First-principles data

Within PBE+D3(BJ), SnVTiS6 (No. 8) is found to have a ΔEf of -0.91 eV per atom. Ga3AsN2 (No. 36) was studied in rev-vdW-DF2, where its calculated band gap equals 1.21 eV. A neutral Ti antisite on the Sr site in TiZrSr2O6 (No. 87) (supercell size: 30 atoms) was studied in DFT (PBE), where its average displacement of first-nearest-neighbor atoms away from the defect site equals -0.021 angstrom and its maximum host-atom displacement equals 0.509 angstrom. Within SCAN, a neutral Li interstitial in Sc3InN4 (Pmmm) (32-atom cell) (remark: doubtful) is found to have a total magnetization of the cell of 0.001 Bohr magnetons and a maximum atom-resolved spin moment of 0.000 Bohr magnetons.